DFT results

DFT-PBEsol run on copper dialuminide (space group I4/mcm, no. 140), randomly distributed Zr_Al substitutional defects, defect-to-lattice-site ratio 11.9:100, corresponding to 18% of the aluminum positions (remark: many defects may have changed form on relaxing) finished: typical nearest-neighbor distance d(Zr–Zr) = 3.19 angstrom, typical distance d(Zr–Cu) to the closest Cu atom = 2.72 angstrom, typical distance d(Zr–Al) to the closest Al atom = 2.83 angstrom, typical nearest-neighbor distance d(Cu–Cu) = 2.44 angstrom, typical distance d(Cu–Al) to the closest Al atom = 2.47 angstrom, typical nearest-neighbor distance d(Al–Al) = 2.73 angstrom